Compound; Symmetry; System; experiment; Functional; Remark; Formation energy per atom [eV atom⁻¹]
ordered Ge0.5Si0.5O2; C2, monoclinic; -; -; revPBE; doubtful: it includes the strain energy of another functional's geometry; -2.08
ordered InCl0.5Br0.5; Amm2, orthorhombic; -; -; PBE; doubtful: it includes the strain energy of another functional's geometry; -0.79
cadmium mercury zinc telluride CdHgZn2Te4; Cm, monoclinic; -; -; PW91; doubtful: it includes the strain energy of another functional's geometry; -0.38
lithium indium oxide LiInO2; P4/nmm, tetragonal; -; -; r²SCAN+D3(BJ); doubtful: it includes the strain energy of another functional's geometry; -1.84
scandium indium aluminum nitride Sc2In2Al3N7; R3m, rhombohedral; -; -; PBEsol; -; -1.04
YAu2P2; I4/mmm; -; -; PBE; -; -0.43
YCrSi2O7; Cmme; -; -; PBE+U; -; -3.15
ordered In0.5Al0.5N; P-6m2, hexagonal; -; -; PET-OMAD-S+D3(BJ) (machine-learned potential); -; -0.47
Pb6SeTe5; P2/m; -; -; LDA; doubtful: it includes the strain energy of another functional's geometry; -0.35
Ge2Ga2Te5; P-3m1; -; -; LDA; -; -0.14
BiSe; P63mc; -; BiSe (P-3m1): formation enthalpy = -46.1 kJ/mol (298.15 K); vdW-DF-C09; -; 0.00
Nb3AsP2; Cm, monoclinic; Cm ordered phase, 42% dissimilar pairs; -; LAK; doubtful: it includes the strain energy of another functional's geometry; -0.90
Ga4ScBN6; P3m1, trigonal; -; -; MACE-MPA-0 (machine-learned potential); -; -0.59
Si6C5Ge; P31m, trigonal; -; -; MACE-MPA-0 (machine-learned potential); -; 0.03
W4S3Se5; Cm; Cm order with 45% unlike pairs; -; r²SCAN+rVV10; doubtful: it includes the strain energy of another functional's geometry; -0.74
wolframite-type NbScO4; -; -; -; PBE; doubtful: it includes the strain energy of another functional's geometry; -2.99
BeHg4SeTe4; R3m, rhombohedral; -; -; PET-OMAD-S (machine-learned potential); -; -0.14
Sc2AsPO8; I-4m2, tetragonal; -; -; SevenNet-0+D3(BJ) (machine-learned potential); -; -2.67
barium tin oxide BaSnO3; Imma, orthorhombic; Pnma starting geometry; -; PBE; doubtful: it includes the strain energy of another functional's geometry; -2.19
cadmium copper sulfide CdCu3S4; P4mm, tetragonal; -; -; PET-OMat-S (machine-learned potential); doubtful: it includes the strain energy of another functional's geometry; -0.03
silver thallium selenide AgTlSe2; I-4m2, tetragonal; -; -; MACE-MPA-0 (machine-learned potential); -; 0.02
intermetallic PtNiCuAl; P4mm, tetragonal; -; -; PBEsol; -; -0.35
HgCd3STe3; Pmm2, orthorhombic; -; -; PET-OMat-S (machine-learned potential); -; -0.39
tantalum niobium nitride Ta2NbN3; P-6m2, hexagonal; -; -; r²SCAN; doubtful: it includes the strain energy of another functional's geometry; -1.11
gallium aluminum arsenide Ga2AlAs3; C222_1, orthorhombic; -; -; r²SCAN+D3(BJ); doubtful: it includes the strain energy of another functional's geometry; -0.48
titanium tantalum niobium carbide Ti3Ta2NbC6; P3m1, trigonal; -; -; PBE; doubtful: it includes the strain energy of another functional's geometry; -0.79
rhombohedral FeBiO3; -; -; -; LDA; doubtful: it includes the strain energy of another functional's geometry; -1.49
Ca4FeWO8; Cmmm; -; -; PBE+U; -; -2.75
Ru4Rh2CoNiAl8; Cmmm; -; -; SevenNet-l3i5 (machine-learned potential); -; -0.81
intermetallic VPb3; Pm-3n, cubic; -; -; PBE; doubtful: it includes the strain energy of another functional's geometry; 0.50
barium nitride Ba2N; R-3m, rhombohedral; -; -; PET-MAD-S 1.6 (machine-learned potential); -; -0.62
intermetallic Ag3Au3Sn2; R3m, rhombohedral; -; -; LAK; doubtful: it includes the strain energy of another functional's geometry; 0.19